| compound | space group | case | theory | remark | result | lab value |
|---|---|---|---|---|---|---|
| CsPo | No. 55 | biaxially strained by +3% in the (001) plane | HSE06 | - | a-axis lattice constant 6.522 Å; b lattice parameter 12.23 Å; c lattice constant 5.160 Å; theoretical density 5.517 g cm⁻³; average nearest-neighbor distance 3.471 Å; shortest center-to-vertex distance in the Po coordination polyhedron 2.981 Å | - |
| BaMgC2N4 | R-3m | - | GW (G0W0@r2SCAN) | - | calculated energy gap 4.18 eV | - |
| y-Y$_2$Si$_2$O$_7$ | - | +4.5% shear deformation between [001] and [010] | r2SCAN | - | average nearest-neighbor distance 1.726 Å; shortest center-to-vertex distance in the O coordination polyhedron 1.607 Å; maximum first-shell bond length around oxygen 1.679 Å | - |
| La$_2$Y$_3$LuO$_9$ | No. 156 | - | SevenNet-l3i5 (machine-learned potential) | - | bulk elastic modulus 129 GPa | - |
| FePt5 | Cmmm | spins alternating (001) planes | PBEsol | - | magnetization M 0.00 μ_B/atom | - |
| Pb$_3$Ni$_2$O$_5$ | No. 65 | - | PBEsol | - | formation enthalpy -0.88 eV/atom | - |
| Sn$_3$Br$_4$I$_2$ | No. 164 | biaxially strained by +1% in the (0001) plane | rev-vdW-DF2 | doubtful | directionally averaged hole effective mass (harmonic mean) 1.319 mₑ | - |
| CdGa$_3$ | No. 65 | uniaxial [010] strain of +2% | BEEF-vdW | - | volume 21.1 A^3/atom | - |
| C8H4N2S2 | P21/c | at 6 GPa | DD-r2SCANH | - | calculated minimum vertical band gap 4.151 eV | - |
| paraelectric LiTaO$_3$ | - | - | GW (G0W0@PBE) | - | calculated energy gap 4.68 eV | LiTaO3 (R3c): band gap = 4.7 eV |
| C$_3$H$_{12}$AlN | No. 160 | biaxially strained by +3.6% in the (11$\bar{2}$0) plane | HSE06+D3 | - | c lattice constant 6.791 Å; theoretical density 0.901 g cm⁻³; average nearest-neighbor distance 1.234 Å; shortest center-to-vertex distance in the C coordination polyhedron 1.090 Å; maximum first-shell bond length around carbon 1.093 Å; lattice strain Δd/d$_0$ of the (11$\bar{2}$0) planes -3.698 % | - |
| B$_6$NP$_5$ | No. 25 | biaxially strained by -1.5% in the (001) plane | TASK | - | calculated minimum vertical band gap 1.256 eV | - |
| Ni$_5$Si$_3$ | No. 65 | - | PET-OMat-S (machine-learned potential) | - | formation enthalpy -0.48 eV/atom | - |
| Ir$_7$Ni | No. 225 | - | PBEsol+DMFT | - | calculated energy gap 0.00 eV | - |
| NiReS$_4$ | No. 65 | - | r2SCAN | - | theoretical density 6.066 g cm⁻³; average nearest-neighbor distance 2.289 Å; a-axis lattice constant 7.490 Å; b lattice parameter 7.594 Å; c lattice constant 3.591 Å; mean Ni-site bond distance (CN = 6) 2.291 Å | - |
| TaPd2In | P4/mmm | - | r2SCAN+SOC | - | density of states within about 0.2 eV of the Fermi energy 0.676 states/eV per atom; Fermi velocity averaged over the Fermi surface 3.623 10⁵ m/s | - |
| Ti$_6$MoFe | No. 139 | - | EAM (force field) | - | C$_{44}$ 86.78 GPa; Hill-averaged Poisson ratio 0.355; aggregate compressional wave velocity V$_P$ 5.747 km/s; aggregate shear-wave velocity V$_S$ 2.725 km/s; elastic-constant Debye temperature T$_D$ 358.9 K | - |
| YRuZn$_4$ | No. 216 | - | HSE06 | without LO-TO splitting | ω$_{max}$(Γ) 301 cm⁻¹ | - |
| W$_2$Rh$_2$CoAl$_5$ | No. 1 | ordered Cm structure | HSE06 | - | calculated energy gap 0.00 eV | - |
| TiSTe | No. 156 | - | SCAN | - | density of states within about 0.2 eV of the Fermi energy 0.381 states/eV per atom | - |
| CoNi2 | P-3m1 | - | WC | - | formation enthalpy 0.00 eV/atom | - |
| Zr$_4$In$_2$AlGa | No. 65 | biaxially strained by -1% in the (001) plane | HSE06 | - | calculated energy gap 0.00 eV | - |
| Zr$_2$IrCo$_3$ | No. 166 | - | r2SCAN | - | formation enthalpy -0.37 eV/atom | - |
| NpOI | No. 129 | - | LDA | - | magnetization M 1.33 μ_B/atom | - |